{"formula": "ZnInAlTe₄", "sg": "I4̄", "xc": "PET-MAD-S 1.6 (machine-learned potential)", "atomic volume [A^3/atom]": 32.8}
{"formula": "Al4AsSbBi2", "sg": "P2/m", "case": "at 1.5 GPa", "xc": "LDA", "N(E) within ~0.2 eV of E_F [states/eV per atom]": 0.429}
{"formula": "tetrataenite (NiFe)", "case": "+0.5% biaxial strain in the (110) plane", "xc": "r2SCAN", "N(E) within ~0.2 eV of E_F [states/eV per atom]": 0.626, "electron spin polarization in an energy window around E_F [%]": -52.66, "largest atomic spin magnetic moment [Bohr magnetons]": 2.966, "measured": "unstrained Fe0.5Ni0.5 (alloy, Fm-3m): ordered moment 2.6 μB (for Fe, neutron diffraction and magnetometry)"}
{"formula": "GeSi₂", "sg": "I4̄m2", "case": "-1.2% uniaxial strain along [001]", "xc": "HSE06", "calculated electronic band gap [eV]": 0.93}
{"formula": "FeB-type titanium monosilicide", "sg": "Pnma", "case": "+3.38% shear strain between [100] and [010]", "xc": "PBEsol", "remark": "without LO-TO splitting", "highest-frequency Γ mode without LO–TO splitting [1/cm]": 471}
{"formula": "Na₂CuAs", "sg": "Cmcm", "xc": "LDA", "remark": "without LO-TO splitting", "highest-frequency Γ mode without LO–TO splitting [1/cm]": 314}
{"formula": "Sr2CuGa3", "sg": "P-6m2", "xc": "HSE06", "N(E) within ~0.2 eV of E_F [states/eV per atom]": 0.577}
{"formula": "HfFeGa₅", "sg": "P4/mmm", "xc": "PET-OMat-S (machine-learned potential)", "C44 [GPa]": 59.73, "Poisson's ratio (Hill)": 0.282, "polycrystalline longitudinal elastic wave velocity v_l [km/s]": 4.631, "S-wave velocity of the polycrystalline material [km/s]": 2.553, "elastic-constant Debye temperature T_D [K]": 334.6}
{"formula": "dititanium carbide (Ti₂C)", "sg": "Pbcn", "xc": "r2SCAN", "ΔE_f [eV atom⁻¹]": -0.73}
{"formula": "TiPdGe", "sg": "P6̄2m", "xc": "r2SCAN+rVV10", "N(E) within ~0.2 eV of E_F [states/eV per atom]": 0.475}
{"formula": "Zn₂BC₂", "sg": "I4/mmm", "xc": "HSE12", "remark": "without LO-TO splitting", "highest-frequency Γ mode without LO–TO splitting [1/cm]": 1540}
{"formula": "Li₂HfBr₆", "sg": "P3̄1m", "xc": "PET-OMAD-S+D3(BJ) (machine-learned potential)", "ΔE_f [eV atom⁻¹]": -1.74}
{"formula": "Li₂SnGeTe₄", "sg": "Fmm2", "xc": "optB88-vdW", "atomic volume [A^3/atom]": 32.0}
{"formula": "H₂GaCl₅", "sg": "P1", "xc": "rVV10", "atomic volume [A^3/atom]": 22.5}
{"formula": "VRu₃", "sg": "Pmm2", "xc": "HSE06", "calculated electronic band gap [eV]": 0.00}
{"formula": "KCaAs", "sg": "P4/nmm", "xc": "PBEsol", "C33 [GPa]": 39.13, "C44 [GPa]": 6.35, "Poisson's ratio (Hill)": 0.298, "polycrystalline longitudinal elastic wave velocity v_l [km/s]": 3.823, "S-wave velocity of the polycrystalline material [km/s]": 2.051, "elastic-constant Debye temperature T_D [K]": 214.0}
{"formula": "CrTiSi₃C₅", "sg": "P3m1", "case": "+1% biaxial strain in the (0001) plane", "xc": "PBEsol+DMFT", "maximum dynamically screened moment of a d shell in the paramagnetic state [Bohr magnetons]": 1.849, "largest instantaneous d-shell moment m_inst [Bohr magnetons]": 2.450}
{"formula": "TiNb2Ru3", "sg": "P4/mmm", "xc": "r2SCAN+rVV10", "atomic volume [A^3/atom]": 15.2}
{"formula": "SrSnNb₂O₈", "sg": "C2/m", "xc": "SevenNet-0 (machine-learned potential)", "lowest zone-centre optic mode frequency (negative when imaginary) [1/cm]": 71.18}
{"formula": "PbCdSn2Te4", "sg": "P2/m", "case": "-2.4% uniaxial strain along [001], other dimensions held", "xc": "PBEsol", "calculated electronic band gap [eV]": 0.00}
{"formula": "HfPd₆Zn", "sg": "P4/mmm", "case": "+0.75% biaxial strain in the (001) plane", "xc": "HISS", "atomic volume [A^3/atom]": 15.3}
{"formula": "Au2AsPSe8", "sg": "C2", "xc": "AM05", "ΔE_f [eV atom⁻¹]": 0.08}
{"formula": "Ca3PbF8", "sg": "Pm-3m", "case": "+1.6% biaxial strain in the (001) plane, other dimensions held", "xc": "PBEsol", "lowest zone-centre optic mode frequency (negative when imaginary) [1/cm]": 73.00, "⟨ε_∞⟩": 2.585, "zero-frequency electronic refractive index (directional average)": 1.608, "birefringence (n_e − n_o)": -0.006}
{"formula": "cobalt metavanadate (CoV₂O₆)", "sg": "C2/m", "xc": "PBEsol+DMFT", "maximum dynamically screened moment of a d shell in the paramagnetic state [Bohr magnetons]": 2.749, "largest instantaneous d-shell moment m_inst [Bohr magnetons]": 2.807}